* Be₂Au [No. 227]: SCAN formation energy from the elements -0.26 eV per atom
* Ca₂InO₃Cl [No. 129]: WC (remark: doubtful: it includes the strain energy of another functional's geometry) formation energy from the elements -2.29 eV per atom
* NaBC [No. 194]: SevenNet-0 (machine-learned potential) formation energy from the elements -0.09 eV per atom
* YScSn₂ [No. 38]: SevenNet-0 (machine-learned potential) formation energy from the elements -0.71 eV per atom
* SrZnSi [P63/mmc]: PET-OMat-S (machine-learned potential) formation energy from the elements -0.43 eV per atom
* Cu₂ZnIn₂Se₄S [No. 8]: SevenNet-0 (machine-learned potential) formation energy from the elements -0.50 eV per atom
* Sr₂Cd₂In₆O₁₂Te [No. 42]: DFT (PBEsol) formation energy from the elements -1.51 eV per atom
* NbGeP [P4/nmm]: hybrid DFT (HSE06) formation energy from the elements -0.62 eV per atom